crystal; case; theory; remark; mixing enthalpy ΔH_mix with respect to CrCl3 and VCl3 in the same 2D structure [meV atom⁻¹]
VCrCl6; isolated sheet; r2SCAN meta-GGA; doubtful: it includes the strain energy of another functional's geometry; 15.67